Calculated properties

formula, system, functional, result
α-quartz silicon dioxide, "C_Si-C_Si, charge +1, spin 1/2, about C1 symmetry, nucleus: O with 2 Si at 1.61 Å, 2.61 Å from the atom with the most spin", DD-PBE0 on HSE06 geometries, isotropic ¹⁷O hyperfine constant A_iso -2.88 MHz; ¹⁷O dipolar hyperfine coupling T (A∥ = a_iso + 2T) -5.39 MHz; ¹⁷O NQCC -5.53 MHz; Voronoi spin population of the atom 0.025 electrons
monoclinic hafnium dioxide, "Mo_Hf defect, charge -1, spin 3/2, about C1 symmetry, nucleus: O with 2 Hf at 2.02 to 2.10 Å and 1 Mo at 2.11 Å, 2.11 Å from the atom with the most spin", hybrid DFT (HSE06), isotropic ¹⁷O hyperfine constant A_iso 2.35 MHz; ¹⁷O dipolar hyperfine coupling T (A∥ = a_iso + 2T) 1.33 MHz; ¹⁷O NQCC -2.07 MHz; nuclear quadrupole coupling asymmetry η 0.54; Voronoi spin population of the atom 0.070 electrons; local s-channel spin population (PAW-sphere projection) -0.001 electrons